With PBEsol on r2SCAN geometries, we obtain for one impact of a neutral 25 eV H atom on amorphous SiO2 with 1.4 free OH per nm² (incident along the normal, aimed at a point 0.1 Å from the highest Si atom, on a line that passes 1.28 Å from O at the top and 1.96 Å from H 0.1 Å above the top, slab at 0 K, at the moment of the greatest force on the projectile) (remark: not checked against measurements; the pseudopotentials make the closest collision's repulsion too low; one trajectory, not a mean; a learned potential made the glass) a P.E. w.r.t. the resting slab and a non-interacting projectile of 23.47 eV.
Calculations on the reaction 1/2 O2(g) → O(surface) on initially bare W(110), after adsorbing 21.2 O per nm² (0.85 nm² cell) with rev-vdW-DF2//r2SCAN+rVV10 (remark: r2SCAN+rVV10 missed its lab check; a rebuilt layer, which a real surface needn't reach; this coverage is unstable against its neighbours, or a lower structure was missed) yield an integral reaction energy at this coverage, averaged from zero coverage of -3.51 eV and a mean reaction energy between 14.2 nm⁻² and this coverage of -2.41 eV.
Calculations on a surface O atom (bonded to 3 Ge; 2.4 Å below the surface's top heavy atom; one of 6 alike) of GeO2(110) (rutile, clean surface) with PBEsol ΔSCF on r2SCAN+rVV10 geometries (remark: its lab check passed, but had no case like this) yield an O 1s binding energy (referenced to the vacuum level, calibrated to one measured line) of 537.27 eV and an O 1s core-level shift with respect to the substrate line of -0.66 eV.
With r2SCAN meta-GGA, we obtain for an O atom (bonded to 2 In and 2 Zn at 1.95 to 2.19 Å) in amorphous In-Ga-Zn-O (In:Ga:Zn = 1:3:2) (defect-free, quenched sample 3) (remark: such values missed their lab check; a learned potential made the glass; the sign means little, as η is near 1) a ¹⁷O quadrupole coupling C_Q (eQV_zz/h) of 1.76 MHz and an electric-field-gradient (EFG) asymmetry η of 0.96.
With ωB97X-D3(BJ), we obtain for the transition state of the gas-phase ligand exchange HfI4 + SiH3N(CH3)2 → Hf(N(CH3)2)I3 + SiH3I (singlet path) an imaginary frequency magnitude of 106 cm^-1 and a net charge of the first reactant fragment from Hirshfeld population analysis of 0.03 e.
With RPBE, we obtain for hcp elemental ruthenium (remark: not checked against measurements) an electron-phonon coupling parameter of 0.467, a transport electron-phonon coupling constant λ_tr along a of 0.495, a transport EPC constant λ_tr (c axis) of 0.469 and an ω_log of 22.5 meV. Experiment gives it an electron–phonon coupling constant of 0.47 (hcp).
Calculations on one Ne atom in organosilicate glass (SiCOH) with one methyl group to each Si (modelled as Si22C22O33H66) (at one cell's bottleneck, centred 1.56 Å from the nearest atom of the undisturbed glass, closest contact Ne to H 2.48 Å, at the transition state) with r2SCAN+rVV10 (remark: the glass is a bond-switching model) yield a net charge on the Ne atom by Bader partitioning of -0.02 e, a Δr_max of the host atoms of 1.11 Å and an E_strain (glass) of 0.07 eV.
Calculations on Sb_As at the (110) APB in gallium monoarsenide (space group F-43m) (after sliding sideways from the ideal structure, charge 0) with HSE06 on r2SCAN geometries (VASP) (remark: not checked against measurements; the reference site may not be converged) yield an E_seg at the site nearest the fault plane, negative for binding of -0.200 eV.
Calculations on a neutral Ga atom on Ge's site in H-covered Ge(111) (1.25 nm² cell) with rev-vdW-DF2//r2SCAN+rVV10 (remark: r2SCAN+rVV10 missed its lab check) yield a segregation energy from the eighth atomic layer to the top atomic layer (negative if favourable) of 0.19 eV, a segregation energy from the eighth atomic layer to the second atomic layer (negative if favourable) of 0.09 eV, a segregation energy from the eighth atomic layer to the third atomic layer (negative if favourable) of 0.03 eV, a segregation energy from the eighth atomic layer to the fourth atomic layer (negative if favourable) of 0.02 eV and a segregation energy from the eighth atomic layer to the top atomic layer, with that site's H gone to the gas as ½ H2 (negative if favourable) of 0.36 eV.
Calculations on a C atom (in C10H24MoN3; bonded to N and 3 C; C-N 1.44 Å, C-C 1.53 to 1.54 Å) of the adsorbed product of the step O-H* + Mo(NtBu)2(NMe2)2 → O-Mo(NtBu)2(NMe2)* + HNMe2 on hydroxylated monoclinic HfO2(-111) surface (2.3 terminal OH/nm², 2.3 bridging OH/nm²) (coverage 0.76 per nm²) with PBEsol ΔSCF on r2SCAN+rVV10 geometries (remark: its lab check passed, but had no case like this; the product may have lower forms) yield a C 1s BE (vs. E_vac of the adsorbate-free surface, one-point calibration to experiment) of 291.41 eV.
Calculations on the reaction SiMe3(NMe2) → SiMe3* + NMe2* (dissociative adsorption) on m-WO3(001) (clean) (1.08 nm² cell) with rev-vdW-DF2//r2SCAN+rVV10 (remark: r2SCAN+rVV10 missed its lab check on barriers; the path was followed in a higher electronic state) yield a ΔE‡ (from the adsorbed state) of 1.50 eV, an E_TS − E(separated reactants) of 0.86 eV and an energetic span δE, max(E_j − E_i) with state j after state i of 1.50 eV.
Calculations on the gas-phase reaction ZnBr2 + H2S → ZnBr(SH) + HBr with CCSD(T)//PBE0-D3(BJ) (remark: not checked against measurements) yield a 298 K reaction enthalpy of 45.9 kJ/mol.
With B2GP-PLYP-D3(BJ)//ωB97X-D3(BJ), we obtain for the gas-phase ion-pair formation e⁻ + SeBr3 → SeBr2⁺ + Br⁻ + e⁻ (remark: not checked against measurements) a thermochemical threshold at 0 K of 6.37 eV.
Calculations on an O atom (bonded to 3 In; 2.78 Å from the defect) at an O vacancy (charge 0; the missing O was bonded to 3 In and 1 Zn; nearest metals Zn at 1.7 Å, In at 2.1 Å, In at 2.1 Å, In at 2.6 Å and In at 3.5 Å) in amorphous In-Ga-Zn-O (In:Ga:Zn = 2:1:1) with r2SCAN meta-GGA (remark: not checked against measurements; a learned potential made the glass; with the core hole its sign may differ) yield an initial-state oxygen 1s core-electron binding energy minus its mean value in the film without defects of -0.50 eV and an O 1s BE shift (initial state only, same atom, defective minus pristine) of 0.08 eV.
Calculations on a surface Mo atom (bonded to 10 Mo, and to N of the adsorbate; 0.1 Å above the adsorbate-free surface's top heavy atom) beside intact adsorbed NH3 on adsorbate-free Mo(110) (coverage 0.89 per nm²) with PBEsol ΔSCF on r2SCAN+rVV10 geometries yield a Mo 3d5/2 core-level binding energy (CLBE, Fermi-level reference, aligned to one measured peak) of 227.82 eV and a Mo 3d5/2 core-level shift with respect to the substrate line of -0.07 eV.
Calculations on an Al atom (bonded to 2 C and Cl, and to O of the surface) of intact adsorbed AlMe2Cl on bare amorphous InGaZnO4 (coverage 0.86 per nm²) with r2SCAN+rVV10 (remark: one small patch, and a learned potential made the glass; at best metastable, as a reacted form is lower) yield a minimum Al–C bond length of 1.94 Å, a max. Al-C bond distance of 1.95 Å, a r(Al-Cl) of 2.39 Å, an Al–O bond length to the surface of 1.82 Å and a Δz above the uppermost heavy atom of the adsorbate-free surface of 1.2 Å.
Calculations on S at the coincidence interface of Ir(111) with Ti(0001) (substituting for Ir 0.5 Å from the interface plane, one solute atom per 1.02 nm², matched at 16:13 surface cells, rotated by 13.9°, Ti strained by 2.7% and 2.7%) with r2SCAN meta-GGA (remark: not checked against measurements; an idealized interface, with no sites tried inside the Ti; the interface's composition is only metastable; a lower structure may exist; a lower, rearranged form isn't counted) yield an energy of the segregated solute minus that of the solute on a substitutional site in bulk Ir of -0.71 eV.
Calculations on an Al atom (bonded to 4 O at 1.69 to 1.83 Å; 5.2 Å into the amorphous Al2O3 from the interface) in a stack of a-HfO2/a-Al2O3 stack with HSE06 hybrid DFT (remark: one small model of the interface) yield a q_Al (IAO, ground state) of 1.34 e.
Calculations on the gas-phase dissociative ionization e⁻ + Ta(NtBu)Br2 → TaBr2⁺ + NtBu + 2 e⁻ with PBE0-D3(BJ)//ωB97X-D3(BJ) (remark: not checked against measurements) yield a thermochemical threshold at 0 K of 13.65 eV.
With r2SCAN+rVV10, we obtain for RuCp2 adsorbed on 4H-SiC(0001), with one OH on each top Si atom (coverage 1.02 per nm², intact) (remark: an idealized termination) a deformation energy of the surface of 0.02 eV, an adsorbate contribution to the deformation energy of 0.00 eV, an adsorbate-surface interaction energy E_int at the adsorbed geometry of -0.56 eV and an E_c^nl contribution to E_ads of -0.40 eV.
Calculations on an O atom (bonded to 2 In and 2 Zn at 1.98 to 2.31 Å) in amorphous In-Ga-Zn-O (In:Ga:Zn = 1:1:4) (defect-free, quenched sample 3) with r2SCAN with semicore states (remark: such values missed their lab check; a learned potential made the glass) yield a ¹⁷O quadrupole coupling C_Q (eQV_zz/h) of 2.27 MHz.
Calculations on a pair made of substitutional F on the O site and a Mg vacancy in rocksalt magnesium monoxide (in its lowest form at each charge) with HSE06 hybrid DFT (remark: the supercell may bias an open shell's anisotropy; not checked against measurements) yield a hydrostatic strain-induced shift in formation energy for charge state q = 0 at ΔV/V = -1.5% of 27 meV, a hydrostatic strain-induced shift in formation energy for charge state q = 0 at ΔV/V = +1.5% of -35 meV, a formation energy shift for q = 0 under -2% in-plane biaxial strain on (001), energetically preferred orientation of -26 meV, a formation energy shift for q = 0 under +2% in-plane biaxial strain on (001), energetically preferred orientation of -161 meV, a strain-induced shift in formation energy for the lowest-energy defect orientation, uniaxial stress along [110], -1% strain, q = 0 of -5 meV and a strain-induced shift in formation energy for the lowest-energy defect orientation, uniaxial stress along [110], +1% strain, q = 0 of -38 meV.
With optB88-vdW on rev-vdW-DF2 geometries, we obtain for an ordered monolayer of the amine C8H19N (R-NH2 → RNH2*, R = octyl) on bare monoclinic ZrO2(-111) substrate (4.51 molecules per nm², 2 per cell) (remark: this kind of calculation missed its lab check; such changes were mostly too negative) a ΔWF upon coating (vacuum-level offset, band bending not included) of -2.48 eV.
Calculations on an O atom (neighbours Ga at 1.93 Å (which has 5 O), Zn at 1.98 Å (5 O), Zn at 2.00 Å (4 O), In at 2.13 Å (6 O)) in amorphous In-Ga-Zn oxide (In:Ga:Zn = 2:1:2) (defect-free, quenched sample 2, 1 eV broadening, energy scale calibrated to ZnO's measured peak) with r2SCAN with half a core hole (remark: not checked against measurements; a learned potential made the glass) yield an O K-edge absorption intensity at the top of peak 1 of 3 (as a cross section) of 1.12 Mb, a σ_peak (O K-edge, 2nd of 3 peaks) of 0.91 Mb and a σ_peak (O K-edge XAS, peak 3 of 3) of 0.90 Mb.